Within RPBE on r2SCAN geometries, one impact of a neutral 25 eV Ar atom on bare Ru(0001) (incident along the normal, on a line that passes 1.49 Å from Ru at the top and 1.54 Å from Ru at the top, slab at 0 K, at the moment of the greatest force on the projectile) (remark: not checked against measurements; one trajectory, not a mean) is found to have a potential energy (relative to the slab at rest and the projectile far away) of 17.12 eV.

Within RPBE on r2SCAN geometries, one impact of a neutral 35 eV Ar atom on amorphous Al2O3 bearing F, in a rearranged configuration (normal-incidence trajectory aimed 0.1 Å off the highest atom (F), 0.07 Å from F at height 1.3 Å above the top and 0.98 Å from top-level Al, slab at 0 K, at the moment the force on the projectile is greatest) (remark: not checked against measurements; one trajectory, not a mean; a learned potential made the glass) is found to have a potential energy (relative to the slab at rest and the projectile far away) of 14.10 eV.

Within PBEsol on r2SCAN geometries, one impact of a neutral 25 eV N atom on reconstructed bare β-Si3N4(0001) (impacting along the normal, in-plane distances 1.78 Å from N (0.8 Å below the top) and 0.46 Å from Si (1.9 Å below the top), at 0 K, when the force on the projectile peaks) (remark: not checked against measurements; one trajectory, not a mean) is found to have a potential energy (relative to the slab at rest and the projectile far away) of 14.96 eV.

One impact of a neutral 35 eV Ar atom on Cl-terminated Si0.5Ge0.5(100)-(2×1) (one Cl per dimer atom) (incidence normal to the surface, impact site 0.1 Å from the uppermost Si atom, passing 0.64 Å from Cl sitting 1.9 Å above the top and 0.10 Å from Si sitting at the top, target at 0 K, taken at the strongest force on the projectile) was studied in r2SCAN+rVV10 on r2SCAN geometries (remark: not checked against measurements; one trajectory, not a mean), where its potential energy (relative to the slab at rest and the projectile far away) equals 15.41 eV.

Within r2SCAN meta-GGA, one impact of a neutral 25 eV Cl atom on fluorinated monoclinic HfO2(-111) with 18.3 × 10¹⁴ F atoms/cm² (incident at 0° to the surface normal, trajectory 1.14 Å from F (height 1.0 Å above the top) and 1.30 Å from Hf (depth 0.5 Å below the top), 0 K slab, snapshot at peak projectile force) (remark: not checked against measurements; one trajectory, not a mean) is found to have a potential energy (relative to the slab at rest and the projectile far away) of 12.75 eV.

Within r2SCAN meta-GGA, one impact of a neutral 50 eV Ar atom on Si(100)-(2×1), with one H on each dimer atom (incident along the normal, on a line that passes 0.35 Å from H 1.4 Å above the top and 0.28 Å from Si at the top, slab at 0 K, at the moment of the greatest force on the projectile) (remark: not checked against measurements; one trajectory, not a mean) is found to have a potential energy (relative to the slab at rest and the projectile far away) of 18.34 eV.

Within r2SCAN meta-GGA, one impact of a neutral 50 eV Ar atom on pristine molybdenum (110) surface (incident angle 75° (0° = normal), undeflected path 1.79 Å from one Mo and 1.24 Å from a second, both in the topmost layer, sample at 0 K, frame with the highest force on the projectile) (remark: not checked against measurements; one trajectory, not a mean) is found to have a potential energy (relative to the slab at rest and the projectile far away) of 2.96 eV.

One impact of a neutral 25 eV Ar atom on one-layer-thick 2D WSe2 (θi = 0°, aim point 0.1 Å off the centre of the largest gap between the top atoms, impact parameters 1.81 Å and 1.94 Å to two Se atoms at the top, T = 0 K, at the instant of maximum force on the projectile) was studied in RPBE on r2SCAN geometries (remark: not checked against measurements; one trajectory, not a mean), where its potential energy (relative to the slab at rest and the projectile far away) equals 12.53 eV.

Within r2SCAN meta-GGA, one impact of a neutral 25 eV Ar atom on W(110) with 14.2 nm⁻² of F added to the clean surface (incident along the normal, aimed at a point 0.1 Å from the middle of the widest gap between the top atoms, on a line that passes 1.92 Å from F 1.6 Å above the top and 1.74 Å from F 1.2 Å above the top, slab at 0 K, at the moment of the greatest force on the projectile) (remark: not checked against measurements; one trajectory, not a mean) is found to have a potential energy (relative to the slab at rest and the projectile far away) of 16.74 eV.

Within PBEsol on r2SCAN geometries, one impact of a neutral 35 eV Ar atom on pristine copper (111) surface (θi = 0°, aim point 0.1 Å off the centre of the largest gap between the top atoms, impact parameters 1.36 Å and 1.47 Å to two Cu atoms at the top, T = 0 K, at the instant of maximum force on the projectile) (remark: not checked against measurements; one trajectory, not a mean) is found to have a potential energy (relative to the slab at rest and the projectile far away) of 15.72 eV.

Within r2SCAN meta-GGA, one impact of a neutral 5 eV F atom on one-layer-thick 2D MoS2 (incident along the normal, aimed at a point 0.1 Å from the highest Mo atom, on a line that passes 1.77 Å from S at the top and 1.80 Å from S at the top, slab at 0 K, at the moment of the greatest force on the projectile) (remark: not checked against measurements; one trajectory, not a mean) is found to have a potential energy (relative to the slab at rest and the projectile far away) of 2.95 eV.

One impact of a neutral 25 eV Ar atom on bare MgO(100) (incident along the normal, on a line that passes 0.62 Å from O at the top and 1.48 Å from Mg at the top, slab at 0 K, at the moment of the greatest force on the projectile) was studied in r2SCAN meta-GGA (remark: not checked against measurements; one trajectory, not a mean), where its potential energy (relative to the slab at rest and the projectile far away) equals 9.47 eV.